First-principles data

formula & space group & expt. & method & remark & formation energy [eV per atom] \\
\hline
HgAl2S4 & I-4 & - & PET-OMat-S (machine-learned potential) & - & -0.83 \\
A15 Nb$_3$Sb & - & - & PBE & - & -0.26 \\
Hf$_2$TiC$_2$N & P$\bar{3}$m1 & - & PBE & - & -1.26 \\
CaRh$_2$Si$_2$ & I4/mmm & - & LDA & - & -1.05 \\
MgZn$_2$SeTe$_2$ & I$\bar{4}$m2 & - & PET-OMat-S+D3(BJ) (machine-learned potential) & - & -0.58 \\
WTiC & R3m & - & PBE & - & -0.39 \\
CuNiAl3 & P3m1 & - & PBEsol & - & -0.44 \\
YRh3C & Pm-3m & - & MS2 & - & -0.44 \\
GaAl2SbP2 & P3m1 & - & WC & - & -0.32 \\
NbZr$_3$N$_4$ & P4/mmm & - & PET-OMat-S (machine-learned potential) & - & -1.60 \\
AlB$_2$P$_2$As & I$\bar{4}$m2 & - & PBE & - & -0.18 \\
TiTaC2 & R-3m & - & r²SCAN & - & -0.95 \\
SrCaFe$_4$As$_4$ & Cmmm & - & PBEsol & - & -0.59 \\
TaNbWC$_3$ & I4mm & - & PET-OMAD-S (machine-learned potential) & - & -0.37 \\
Nb6InSn & Pm-3 & - & PBEsol & - & -0.12 \\
Ag$_2$AuGe & F$\bar{4}$3m & - & PET-OMat-S (machine-learned potential) & - & 0.04 \\
Hf$_4$SiGe$_3$S$_4$ & I$\bar{4}$2m & - & PBEsol & - & -1.20 \\
Ba$_2$SrHg$_3$ & P$\bar{3}$m1 & - & PET-OMAD-S (machine-learned potential) & - & -0.55 \\
VSi$_3$ & I4/mmm & - & LDA & - & 0.04 \\
rock-salt MgS & Fm-3m & formation enthalpy -347 kJ/mol (298 K) & r2SCAN+D3(BJ) & - & -1.77 \\
rock-salt hafnium monoboride & - & HfB (phase not stated): formation enthalpy -1.02 eV/atom (298 K) & WC & - & -0.50 \\
SrCd$_2$Si$_2$ & P$\bar{3}$m1 & - & r²SCAN & - & -0.04 \\
TiGa$_2$ & P6/mmm & - & PET-OMat-S (machine-learned potential) & - & -0.28 \\
BPSe$_4$ & I$\bar{4}$ & - & r²SCAN & - & -0.14 \\
MoWSi4 & Cmmm & - & r²SCAN & - & -0.39 \\
TaNbCN & P3m1 & - & LDA & - & -0.63 \\
IrAgCu$_2$ & P4/mmm & - & PBEsol & - & 0.18 \\
Nb2HfC & P63/mmc & - & LDA & doubtful: it includes the strain energy of another functional's geometry & -0.32 \\
HfAu$_2$Zn & Fm$\bar{3}$m & - & PBEsol & - & -0.47 \\
Al2PAs & P-4m2 & - & PET-OMAD-S (machine-learned potential) & - & -0.49 \\
YGa6 & Pm-3m & - & PBE & - & 0.45 \\
Hf$_2$CO & R$\bar{3}$m & - & MACE-MPA-0 (machine-learned potential) & - & -1.88 \\